Calculated properties

TiTaN$_2$ (I4$_1$/amd), one added atom of niobium, ordered alloy, substituting for one Ti, which it kicked out; r2SCAN meta-GGA; q$_{Bader}$(Nb) 1.51 e; μ(Nb) 0 Bohr magnetons; trace of the relaxation volume tensor 24.9 Å³; shortest Nb-N interatomic distance 2.19 Å; shortest Nb-Ta interatomic distance 2.79 Å
0.25 ML O(fcc)/Ir(111)-(2×2), Nb atom (bonded to 5 Cl, and to O of the surface) of intact adsorbed NbCl5, θ = 0.98 nm⁻²; r²SCAN on r²SCAN+rVV10 geometries (remark: partly dissociated, with a bond stretched by over 18%; at best metastable, as a reacted form is lower; a bond of the surface opens); Bader atomic charge q(Nb) in the electronic ground state 2.43 e; q$_{Bader}$(Nb) with the core hole (hole charge included) 2.09 e; core-hole-induced increase in the adsorbate's Bader electron count (overestimates CT) 1.03
one Nb atom on suspended single-layer 1H-WSe$_2$ with a pair of neighbouring V_Se in the upper face, where the adatom comes to rest after approaching the upper face; r²SCAN+rVV10; QTAIM charge of Nb 0.83 e; Hirshfeld magnetic moment of Nb 0.26 Bohr magnetons; net magnetic moment (spin) 1 Bohr magnetons; nearest-neighbour Nb–W distance 2.52 Å; nearest-neighbour Nb–Se distance 2.75 Å